Computed values

GaInAg2Se4 (No. 82), Sn-on-In substitution
functional: r2SCAN+rVV10 with HSE06 band edges
unpaired electron number in the q = +1 state: 0.00
unpaired electron number in the q = 0 state: 1

Sn4In4Ba3 (No. 71), (121) face, outermost layer In, subsurface Sn
functional: r²SCAN
work function Φ: 3.48 eV